DFT results

Formula	Symmetry	System	Theory	Result
GaInFe6B	P-6	-	PBEsol+DMFT	maximum long-time d-shell magnetic moment in the paramagnetic phase 1.832 Bohr magnetons; max. instantaneous d moment 2.328 Bohr magnetons
Al2Ru3B2	Cmmm	(100) slab, 6.0 Å thick film	PBEsol+DMFT	maximum long-time d-shell magnetic moment in the paramagnetic phase 0.263 Bohr magnetons; max. instantaneous d moment 1.495 Bohr magnetons; m*/m_band 1.221